[r2SCAN with semicore states] amorphous InGaZnO4 (cooled at 3 K/ps), Ga atom (bonded to 4 O at 1.81 to 1.85 Å), defect-free, quenched sample 4 (remark: such values missed their lab check; a learned potential made the glass): gallium-71 quadrupolar coupling C_Q = 29.9 MHz